1. Ti4CN3 (R-3m, #166), (01-18) surface: BEEF-vdW, on RPBE's structures O adsorption energy (BEEF-vdW) -0.60 eV
2. ZnMo2O4 (Ima2), (110) surface: BEEF-vdW, on RPBE's structures O adsorption energy (BEEF-vdW) -1.25 eV, N adsorption energy (BEEF-vdW) -0.21 eV, BEEF-vdW adsorption energy difference (N minus O) 1.03 eV
3. CaScSb (I4/mmm, #139), (001) surface: BEEF-vdW, on RPBE's structures O adsorption energy (BEEF-vdW) -1.23 eV
4. Sc8Te (I4/mmm, #139), (110) surface: BEEF-vdW, on RPBE's structures O adsorption energy (BEEF-vdW) -3.71 eV
5. MnP-type MoAs, (101) surface: BEEF-vdW, on RPBE's structures O adsorption energy (BEEF-vdW) -0.57 eV, N adsorption energy (BEEF-vdW) -0.22 eV, BEEF-vdW adsorption energy difference (N minus O) 0.35 eV
6. D022 TaAl3, (112) surface: BEEF-vdW, on RPBE's structures O adsorption energy (BEEF-vdW) -1.89 eV
7. ZrS (P4/nmm, #129), (001) surface: BEEF-vdW, on RPBE's structures O adsorption energy (BEEF-vdW) -0.61 eV
8. Sc5Sb2 (Cmcm, #63), (010) surface: BEEF-vdW, on RPBE's structures O adsorption energy (BEEF-vdW) -1.68 eV